First-principles data

## [Pt(C2H8N2)2]²⁺ in aqueous solution, square planar, singlet, ligand bound by 4 amine N; ligand, in any protonation state: ethylenediamine
B3LYP-D4/C-PCM with 12 explicit outer waters results
average distance from platinum to the coordinated amino nitrogen: 2.072 Å
number of hydrogen bonds donated to outer-sphere water molecules: 6
number of solute–outer water hydrogen bonds with the solute as acceptor: 0.00